| compound | functional | remark | result |
|---|---|---|---|
| gas-phase H$_{2}$ activation by Fe(CO)$_{4}$ through oxidative addition to yield FeH$_{2}$(CO)$_{4}$ | PBE0-D3(BJ) on a saddle from the learned potential OrbMol-v2 | not checked against measurements; DFT didn't confirm this saddle | transition-state electronic energy relative to the separated reactants (triplet path) 162.8 kJ/mol |
| formation of SiH$_{3}$SiH$_{2}$ and HBr from Si$_{2}$H$_{6}$ and a free Br atom via gas-phase abstraction | r2SCAN-D4 on a saddle from the learned potential OrbMol-v2 | not checked against measurements; DFT didn't confirm this saddle | relative electronic energy of the doublet TS (separated reactants = 0) -37.4 kJ/mol |
| SiCl$_{3}$ + H$_{2}$O abstraction channel of the gas-phase SiHCl$_{3}$ + OH reaction | PBE0-D3(BJ) on a saddle from the learned potential OrbMol-v2 | not checked against measurements; DFT didn't confirm this saddle | relative electronic energy of the doublet TS (separated reactants = 0) -10.1 kJ/mol |
| gas-phase oxidative addition IrCp(CO) + CH4 → IrH(CH3)Cp(CO) | PBE0-D3(BJ) on a saddle from the learned potential OrbMol-v2 | not checked against measurements; DFT didn't confirm this saddle; strong spin-orbit coupling is left out | relative electronic energy of the singlet TS for step 2 of 2 (separated reactants taken as zero) -66.3 kJ/mol |
| exchange reaction IrF$_{6}$(g) + Zn(C$_{2}$H$_{5}$)$_{2}$(g) → Ir(C$_{2}$H$_{5}$)F$_{5}$(g) + Zn(C$_{2}$H$_{5}$)F(g) | PW6B95-D3(BJ) on a saddle from the learned potential OrbMol-v2 | not checked against measurements; DFT didn't confirm this saddle; strong spin-orbit coupling is left out | transition-state electronic energy relative to the separated reactants (quartet path, step 1 of 2) -174.6 kJ/mol |
| gas-phase ligand exchange Ir(C2H4)2Cp + Al(CH3)3 → Ir(C2H4)2(CH3) + Al(CH3)2Cp | r2SCAN-D4 on a saddle from the learned potential OrbMol-v2 | not checked against measurements; DFT didn't confirm this saddle | relative electronic energy of the singlet TS for step 1 of 2 (separated reactants taken as zero) 120.0 kJ/mol |
| the gas-phase addition WO2Cl2 + BCl3 → WO(BCl2O)Cl3 | ωB97M-V on a saddle from the learned potential OrbMol-v2 | not checked against measurements; DFT didn't confirm this saddle | saddle-point electronic energy on the singlet PES relative to the reactant asymptote -4.5 kJ/mol |
| the gas-phase silylation Ir(CH2CHCH2)(CO)3 + Si2H6 → Ir(SiH3)(CO)3 + SiH3CH2CHCH2 | ωB97M-V on a saddle from the learned potential OrbMol-v2 | not checked against measurements; DFT didn't confirm this saddle | relative electronic energy of the singlet TS for step 1 of 2 (separated reactants taken as zero) 71.3 kJ/mol |
| Al(CH$_{3}$)$_{2}$ + SiH$_{3}$Cl abstraction channel of the gas-phase Al(CH$_{3}$)$_{2}$Cl + SiH$_{3}$ reaction | PW6B95-D3(BJ) on a saddle from the learned potential OrbMol-v2 | not checked against measurements; DFT didn't confirm this saddle | relative electronic energy of the doublet TS (separated reactants = 0) 27.8 kJ/mol |
| the gas-phase ligand exchange MoCl4 + Al(CH3)3 → Mo(CH3)Cl3 + Al(CH3)2Cl | PW6B95-D3(BJ) on a saddle from the learned potential OrbMol-v2 | not checked against measurements; DFT didn't confirm this saddle | transition-state electronic energy relative to the separated reactants (triplet path, step 2 of 2) -95.5 kJ/mol |
| gas-phase oxidative addition Ir(MeCp) + H2 → IrH2(MeCp) | PW6B95-D3(BJ) on a saddle from the learned potential OrbMol-v2 | not checked against measurements; DFT didn't confirm this saddle; strong spin-orbit coupling is left out | transition-state electronic energy relative to the separated reactants (triplet path) -0.5 kJ/mol |
| gas-phase HCl activation by Pt(CH$_{3}$)$_{2}$ through oxidative addition to yield PtH(CH$_{3}$)$_{2}$Cl | PBE0-D3(BJ) on a saddle from the learned potential OrbMol-v2 | not checked against measurements; DFT didn't confirm this saddle | relative electronic energy of the singlet TS for step 2 of 2 (separated reactants taken as zero) -50.2 kJ/mol |
| exchange reaction Rh(CH$_{2}$CHCH$_{2}$)$_{3}$(g) + AlH$_{3}$(g) → RhH(CH$_{2}$CHCH$_{2}$)$_{2}$(g) + AlH$_{2}$(CH$_{2}$CHCH$_{2}$)(g) | PW6B95-D3(BJ) on a saddle from the learned potential OrbMol-v2 | not checked against measurements; DFT didn't confirm this saddle | relative electronic energy of the singlet TS for step 2 of 2 (separated reactants taken as zero) -56.8 kJ/mol |
| protolytic elimination of H$_{2}$ from RhH(CO)$_{4}$ + HCl to form RhCl(CO)$_{4}$ in the gas phase | PBE0-D3(BJ) on a saddle from the learned potential OrbMol-v2 | not checked against measurements; DFT didn't confirm this saddle | saddle-point electronic energy on the singlet PES relative to the reactant asymptote 139.0 kJ/mol |
| reaction of RhCl₃ with SiH₄ to form Rh(SiH₃)Cl₂ and HCl in the gas phase | PW6B95-D3(BJ) on a saddle from the learned potential OrbMol-v2 | not checked against measurements; DFT didn't confirm this saddle; a ground state's spin is unsure | relative electronic energy of the singlet TS for step 1 of 2 (separated reactants taken as zero) -65.2 kJ/mol; relative electronic energy of the singlet TS for step 2 of 2 (separated reactants taken as zero) -87.9 kJ/mol |
| gas-phase SiH$_{4}$ activation by CuCl through oxidative addition to yield CuH(SiH$_{3}$)Cl | r2SCAN-D4 on a saddle from the learned potential OrbMol-v2 | not checked against measurements; DFT didn't confirm this saddle | transition-state electronic energy relative to the separated reactants (triplet path) 247.2 kJ/mol |